Calculated properties

[r2SCAN+rVV10] substrate-free ultrathin film of anatase-type TiO2 (parent space group I41/amd, (101) orientation, 6 cation layers), 2×1 cell, bare, 2 Nd and 1 V_O per 39 Å² cell with Nd substituted for Ti, dopants in the outermost cation layer (remark: not checked against measurements): mean bond-vector displacement upon doping in cation plane 1 from the face nearest the dopants = 0.90 Å, mean bond-vector displacement upon doping in cation plane 2 from the face nearest the dopants = 0.29 Å, mean bond-vector displacement upon doping in cation plane 3 from the face nearest the dopants = 0.09 Å, mean bond-vector displacement upon doping in cation plane 4 from the face nearest the dopants = 0.04 Å, mean bond-vector displacement upon doping in cation plane 5 from the face nearest the dopants = 0.02 Å, mean bond-vector displacement upon doping in cation plane 6 from the face nearest the dopants = 0.01 Å
[optB88-vdW//rev-vdW-DF2] HCOOH* → HCO* + OH* on N(CH3)2-precovered Mo(321) (3.6 N(CH3)2/nm²), surface cell area 1.11 nm² (remark: the same calculation in rev-vdW-DF2 missed its lab check on clean surfaces' barriers; only an estimate, as no saddle converged): reaction barrier measured from the adsorbed reactant = 0.12 eV, reverse E_a relative to isolated adsorbed products = 1.76 eV, ΔE_a,app (covered − clean), with gas-phase reference states = 0.14 eV
[rev-vdW-DF2] β-Si3N4(0001) (NH2: 6.0 nm⁻², NH: 6.0 nm⁻²), band of the bend of NH bonded to two Si (one mode per cell) at the reacting site after the step N-H* + N-HfCl3* → (N)2HfCl2* + HCl (earlier: HfCl4 binds at N-H and loses Cl as HCl), cell area 1.5 nm² (remark: such values missed their lab check in r2SCAN+rVV10; the product may have lower forms): ω_harm = 1162 cm^-1
[r2SCAN+rVV10] GaN(10-10), with one F on each top Ga and one H on each top N, etch step *GaF + HF(g) → *GaF-F + H (on 1 N) (HF splitting its H-F bond), 0.99 nm² cell: ZPE correction to E_ads (before reaction) = 0.08 eV, ZPE correction to ΔE_rxn (product relative to separated reactants) = 0.11 eV
[ωB97M-V/SMD//B3LYP-D4] first intermediate in the aqueous cleavage of the Ge-Ge bond of Ge(OH)3-GeH3 (a cluster model of germanium) by NH2O⁻, 3 further explicit waters, etchant at 1 mol/L, associative path; at this point: adduct: WBI(Ge–Ge_leaving) = 0.88, IAO partial charge of the central Ge = 1.33 e, IAO charge on the leaving Ge = 0.21 e
[rev-vdW-DF2] α-cristobalite SiO2(101) with 4.9 single silanols per nm², band of the scissor of CH2 bonded to two C (mixed with the bend of CH bonded to two C and Ru; 2 modes per cell) at the reacting site after the step Ru(chd)(CO)3 → Ru(chd)(CO)2* + CO (chd = 1,3-cyclohexadiene), 1.6 nm² cell (remark: such values missed their lab check in r2SCAN+rVV10; the product may have lower forms): intensity-weighted harmonic frequency ΣI_iω_i/ΣI_i = 1438 cm^-1
[r2SCAN + one-dimensional multiphonon theory with HSE06 coupling] zinc-blende GaP [F-43m], Ga on P's site, net spin 3 μB at charge +1 and 2 μB at charge 0 (remark: the spin is unsure; a lower electronic state was found; such values missed their lab check badly, and real capture can be far faster): hole trapping cross-section at 300 K, direct multiphonon mechanism, trap charge 0 before capture = 2e-14 cm²
[r2SCAN-D4/SMD//B3LYP-D4] Si-N bond breaking by aqueous N(CH3)4⁺/OH⁻ etchant in the Si nitride model cluster Si(NH2)F2-N(SiH3)2, 3 additional explicit water molecules, 1 M preassociated etchant, associative pathway (remark: this method missed its lab check): relative Gibbs energy of TS4 (Si-N bond breaking, 25 °C, separated reactants set to zero) = -1.6 kJ/mol, relative free energy of the product complex (PC) at 25 °C, with the sum of the isolated reactants set to zero = -76.3 kJ/mol
[r2SCAN molecular dynamics] adsorbate-free buckled-dimer Ge(100)-p(2×2) surface, recoil ejection of Ge from the surface, kick 50° from the outward normal at a random open azimuth to the outermost Ge, which has 3 Ge–Ge bonds to the surface, 1.28 nm² cell at 0 K (remark: this method missed its lab check on differences between elements' cohesive energies; a weaker kick sends it skimming sideways, and might free it in the end; from the kinematics of one elastic head-on hit from behind, so not a sputtering threshold): binary-collision lower limit on the He ion energy needed for the threshold recoil = 53.8 eV, binary-collision lower limit on the Ne ion energy needed for the threshold recoil = 15.7 eV, binary-collision lower limit on the Ar ion energy needed for the threshold recoil = 11.6 eV, binary-collision lower limit on the Kr ion energy needed for the threshold recoil = 10.7 eV, binary-collision lower limit on the Xe ion energy needed for the threshold recoil = 11.6 eV, minimum incident electron energy to transfer the threshold recoil energy = 277 keV
[PBEsol ΔSCF on r2SCAN+rVV10 geometries] amorphous HfO2 with 6.7 F atoms/nm², surface Hf atom (bonded to 7 O, and to Cl of the adsorbate; 3.8 Å below the adsorbate-free surface's top heavy atom) beside intact adsorbed BCl3, at a coverage of 0.84/nm² (remark: its lab check passed, but had no case like this; one small patch, and a learned potential made the glass; the surface is metastable, as it has a lower form; less sure for a transition metal in a compound): Hf 4f7/2 relative binding energy (substrate line set to zero) = 0.63 eV
[r2SCAN+rVV10] Si(110) with one F bonded to every outermost Si atom, etch step Br(g) → Br (on the site's own Si), with the surface's Si-Si parted (the first reaction of Br• near the Si-Si chain bond of (*Si)(*SiF)SiF2; once the site has reacted with 1 F2), 1.25 nm² surface cell (remark: without the halogen atom's spin-orbit coupling): ZPVE correction to ΔE_rxn (product relative to separated reactants) = 0.02 eV
[r2SCAN+rVV10 + harmonic transition-state theory on rescaled r2SCAN geometries and vibrations] cubic Ta (elemental tantalum) [Im-3m, cubic], interstitial Ar diffusion, argon pressure of 1 bar, dilute limit assumed, ignoring compound formation (remark: not checked against measurements): log₁₀ of the permeability Φ (atoms m⁻¹ s⁻¹) at 100 °C = -108.5, log₁₀ of the permeability Φ (atoms m⁻¹ s⁻¹) at 400 °C = -53.4, log₁₀ of the permeability Φ (atoms m⁻¹ s⁻¹) at 800 °C = -27.8
[r2SCAN] cubic PtAl2 (platinum dialuminide) [Fm-3m, cubic], CaF2-type, uniaxial tensile stress along [100] superimposed on a fixed hydrostatic pressure of 4 GPa, other stresses relaxed, stress and strain measured from the pressurized state (remark: past the first instability in r2SCAN): strain enthalpy at 10% tensile strain = 43.9 meV per atom, strain enthalpy at 12.5% tensile strain = 65.8 meV per atom, strain enthalpy at 15% tensile strain = 91.9 meV per atom, strain enthalpy at 17.5% tensile strain = 122.4 meV per atom, strain enthalpy at 20% tensile strain = 157.3 meV per atom, strain enthalpy at 22.5% tensile strain = 197.4 meV per atom
[RPBE//rev-vdW-DF2] reaction SiBr* + H* → HBr* + Si* on Mo/Si-terminated tetragonal MoSi2(110) (remark: not checked against measurements): reaction energy with each species adsorbed separately = 0.76 eV
[r2SCAN+rVV10//rev-vdW-DF2] the reaction CH3CH2C* → CH3CHC* + H* on Si-terminated HfSi(210) (axes b < c < a) (remark: the same calculation in rev-vdW-DF2 missed its lab check): reaction barrier measured from the adsorbed reactant = 0.59 eV
[HSE06] HfO2/SiO2 bilayer on (001)-oriented Si0.75Ge0.25 epitaxially strained to the Si lattice, Si atom (bonded to 1 F at 1.61 Å, 2 Ge at 2.34 to 2.35 Å and 1 Si at 2.42 Å; bonded to the added F; 0.7 Å into the Si0.75Ge0.25 from the Si0.75Ge0.25/SiO2 interface at the channel's lower face) at a Si dangling bond (backed by two Ge and one Si) with added F (charge 0; at the Si0.75Ge0.25/SiO2 interface at the channel's lower face) in a stack (remark: one small model of the interface; the alloy is an ordered stand-in): IAO partial charge on Si in the ground state = 0.62 e